First-principles data

With r²SCAN+rVV10, we obtain for Cu(C₃H₄O₃N)₂·2H₂O (P1̄) a magnetic moment at the N site of 0.05 μ_B and a magnetic moment at the Cu site of 0.68 μ_B. Calculations on LiTl₃Co₂Cl₈ (P3̄m1) with r²SCAN+U+rVV10 yield an atomic volume of 26.2 Å^3/atom. Calculations on Zr₆Fe₂Zn (Immm) with r2SCAN yield an average Bader volume per Zr atom of 18.8 Å³, an average Bader volume per Fe atom of 20.8 Å³ and an average Bader volume per Zn atom of 23.4 Å³. With r2SCAN, we obtain for Pd₂ScF₈ (C2/m) an elastic shear modulus of 21.9 GPa, an elastic modulus of 57.1 GPa, a ν of 0.31, a density of 4.61 g/cc, a K of 40.2 GPa and a universal elastic anisotropy index of 4.2. Calculations on Ca₅YS₆ (C2/m) with r2SCAN yield a bulk modulus B of 67 GPa. With r²SCAN+U+rVV10, we obtain for BaCu₂MnBr₈ (C2/m) a Br 4p orbital occupancy per atom of 5.6 and a mean energy of the filled bromine 4p states measured from the valence band edge of -2.06 eV. With r2SCAN, we obtain for Y₂Fe₅Si₄ (Fmmm) a principal component of the electric field gradient at the yttrium site of 4.28 ×10²¹ V/m², an asymmetry parameter η of the Y EFG tensor of 0.40, a principal component of the electric field gradient at the silicon site of 4.73 ×10²¹ V/m² and an asymmetry parameter η of the Si EFG tensor of 0.73. With r2SCAN, we obtain for HgMn(SeCN)4 (I-4) a highest spin moment in any atom-centred sphere of 3.92 μ_B. Calculations on GdFe₄Al₈ (I4/mmm) with r2SCAN yield a Gd 5d orbital occupancy per atom of 2.6, a barycentre of the filled part of the Gd 5d band referenced to the Fermi energy of -2.57 eV, a Gd 4f orbital occupancy per atom of 7.0, a barycentre of the filled part of the Gd 4f band referenced to the Fermi energy of -4.89 eV, a Fe 3d orbital occupancy per atom of 6.9 and a barycentre of the filled part of the Fe 3d band referenced to the Fermi energy of -2.28 eV. With r2SCAN, we obtain for Sr₄Ir₂Ga₃ (C2/m) a density of states at the Fermi level of 0.51 per eV per atom. Calculations on FeAl₂SnO₆ (P1) with r²SCAN+U yield an energy separation to the next valence band of the same spin of 1.20 eV. Calculations on AuAlS₂ (Cc) with r2SCAN yield an electron m* at 2° relative to the c axis of 0.25 m_e, a conduction-band effective mass 2° off the bc-plane normal of 0.40 m_e and a b-axis electron effective mass of 0.82 m_e. Calculations on Cs₂Pa₃O₈ (C2/m) with r2SCAN yield an E_f of -3.32 eV per atom. Calculations on Li₅PSe₄F₂ (Amm2) with r2SCAN yield a mean Bader charge on lithium atoms of 0.90 e, a mean Bader charge on phosphorus atoms of 0.54 e, a mean Bader charge on selenium atoms of -0.80 e and a mean Bader charge on fluorine atoms of -0.94 e. With r2SCAN, we obtain for RuPd (P4/nmm) an E_f of 0.08 eV per atom. With r2SCAN, we obtain for InHf₃F₁₅ (R3̄c) an energy offset between the first and second valence bands of 0.00 eV.